DFT results

formula & case & functional & remark & binding energy E$_b$ of the hafnium 4f7/2 level with respect to the vacuum level of the surface without adsorbates (calibrated to one measured line) [eV] \\
\hline
amino-functionalized (001) facet of monoclinic-phase HfO$_2$, carrying 3.8 NH$_2$ bridges and 3.8 OH bridges per nm² & surface Hf atom (bonded to 6 O, and to F of the adsorbate; 1.6 Å below the adsorbate-free surface's top heavy atom) beside reacted NF3 (split into F2N (on N) and F (on Hf)), coverage 0.95 × 10¹⁴ cm⁻² & r2SCAN ΔSCF on r2SCAN+rVV10 geometries & its lab check passed, but had no case like this; the surface is metastable, as it has a lower form; its calibration, in a metal, may not carry over; other products may be lower; less sure for a transition metal in a compound & 21.02 \\